Computed values

According to PBEsol, with the gap widened to HSE06's, Mg2ZnP2 (space group P3m1) has an electronic permittivity with the gap widened to HSE06's of 9.8 and a static permittivity with the gap widened to HSE06's of 25.6.
At the DFT-r2SCAN level, Sr2TbRuO6 (space group P21/c) shows an energy of formation of -2.73 eV per atom.
At the G0W0 from r2SCAN level, KSrN4 (space group C2/m) shows a narrowing of the bands at the Fermi level by G0W0 from r2SCAN of 8 %, an occupied bandwidth by G0W0 from r2SCAN of 1.67 eV and a quasiparticle weight Z at the Fermi level by G0W0 from r2SCAN of 0.517.
According to r2SCAN+rVV10, the (1 0 -1) surface plane of HgIn4Te3 (space group C2/m) has a surface energy of 0.35 J/m².
According to r2SCAN's bands fitted to HSE06's (with spin-orbit coupling), Tl2GeSe3 (space group P-1) has a band gap of the bands used, in HSE06 with spin-orbit coupling of 1.54 eV.
According to a thermal average over PBEsol's bands (fitted to HSE06's), Cs2AgAlCl6 (space group Fm-3m) (carriers: both) has an electrons' conductivity mass on HSE06's bands of 0.344 mₑ.
According to perturbation theory (r2SCAN), Zn5In2Te8 (space group C2) (temperature: 900, bands: hse06, carriers: electrons, doping: 19) has an electronic permittivity, as AMSET was given it of 8.5.
At the a photodiode's simulation (drift-diffusion, with HSE06's gap and AMSET on r2SCAN's bands) level, cubic perovskite barium zirconium oxide shows a bandwidth-efficiency product of 0.00 GHz and a quantum efficiency at 266 nm of 0.00 %.